Simulation summary

At the ωB97X-D3(BJ) level, the gas-phase abstraction Ru(C6H6)(chd) + F → Ru(cyclo[CH2CHCHCHCHCH])(C6H6) + HF (chd: 1,3-cyclohexadiene) shows a C-H distance (reacting bond in the first reactant) of 1.10 Å, a C-H Mayer bond order (reacting bond in the first reactant) of 0.94, a Hirshfeld charge on the Ru in the first reactant of 0.32 e and a Hirshfeld charge on the C at the reaction site in the first reactant of -0.08 e.

At the ωB97X-D3(BJ) level, the gas-phase abstraction Rh(EtCp)(CO)2 + F → Rh(cyclo[C(CH2CH2)CHCHCHCH])(CO)2 + HF shows a C-H distance (reacting bond in the first reactant) of 1.10 Å, a C-H Mayer bond order (reacting bond in the first reactant) of 0.97, a Hirshfeld charge on the Rh in the first reactant of 0.21 e and a Hirshfeld charge on the C at the reaction site in the first reactant of -0.12 e.

According to ωB97X-D3(BJ), the transition state of the gas-phase abstraction Si(CH3)3(N(CH3)2) + O → Si(CH2)(CH3)2(N(CH3)2) + OH (triplet channel) has a C-H distance (breaking bond) of 1.28 Å, a C-H Mayer bond order (breaking bond) of 0.57, a O-H distance (forming bond) of 1.25 Å and a O-H Mayer bond order (forming bond) of 0.47.

At the ωB97X-D3(BJ) level, the reactant complex of the gas-phase abstraction Al(C2H5)3 + Cl → Al(C2H4)(C2H5)2 + HCl (doublet) shows a C-H distance (bond that the reaction breaks) of 1.10 Å, a C-H Mayer bond order (bond that the reaction breaks) of 0.96, a Cl-H distance (bond that the reaction forms) of 3.13 Å and a Cl-H Mayer bond order (bond that the reaction forms) of 0.00.

According to ωB97X-D3(BJ), the transition state of the gas-phase abstraction Ru(Me-amd)2(CO)2 + OH → Ru(CH3NC(CH2)NCH3)(Me-amd)(CO)2 + H2O (doublet path; Me-amd: N,N'-dimethylacetamidinate) has a C-H distance (breaking bond) of 1.21 Å, a C-H Mayer bond order (breaking bond) of 0.69, a O-H distance (forming bond) of 1.33 Å and a O-H Mayer bond order (forming bond) of 0.36.

According to ωB97X-D3(BJ), the gas-phase oxidative addition Ru(cymene) + CH4 → RuH(cymene)(CH3) (cymene: p-cymene) has a C-H distance (reacting bond in the second reactant) of 1.10 Å, a C-H Mayer bond order (reacting bond in the second reactant) of 1.00 and a Hirshfeld charge on the C in the second reactant of -0.17 e.

At the ωB97X-D3(BJ) level, the transition state of the gas-phase abstraction Sc(Me-amd)3 + H → Sc(CH3NC(CH2)NCH3)(Me-amd)2 + H2 (doublet path; Me-amd: N,N'-dimethylacetamidinate) shows a C-H distance (breaking bond) of 1.34 Å, a C-H Mayer bond order (breaking bond) of 0.49, a H-H distance (forming bond) of 0.95 Å and a H-H Mayer bond order (forming bond) of 0.51.

According to ωB97X-D3(BJ), the reactant complex of the gas-phase abstraction Ir(EtCp)(CO)2 + CH3 → Ir(cyclo[C(CH2CH2)CHCHCHCH])(CO)2 + CH4 (calculated as a doublet) has a C-H distance (bond that the reaction breaks) of 1.10 Å, a C-H Mayer bond order (bond that the reaction breaks) of 0.96, a C-H distance (bond that the reaction forms) of 3.20 Å and a C-H Mayer bond order (bond that the reaction forms) of 0.00.